When the gas-phase insertion pathway from CoCl₂ + SiF₂ to Co(SiClF₂)Cl is calculated with ωB97X-D3(BJ) (remark: a ground state's spin is unsure), the Hirshfeld charge on the Co in the product is 0.48 e and the Hirshfeld charge on the Si in the product is 0.33 e.